{"compound": "(100)-oriented U2Co2Sn surface", "space_group": "P4/mbm, No. 127", "system": "3.6 Å slab", "method": "PBEsol+SOC", "net moment [μB per atom]": 0.8}
{"compound": "MoVPt2Se8", "space_group": "P2, No. 3", "system": "two-dimensional structure, 2-layer", "method": "vdW-DF-cx", "net moment [μB per atom]": 0.1}